Simulation summary

Ti6O7 (C2/m, #12), nitrogen-for-oxygen substitution (site 3 of 4), 1 in every 14 substituted / SCAN+rVV10 (remark: doubtful: it includes the strain energy of another functional's geometry) / energy of substitution: 2.84 eV
Rb2TiCl4Br2(100) slab (I4/mmm, #139), film thickness 10.7 Å / HSE06 / conduction band minimum below the vacuum level: 4.35 eV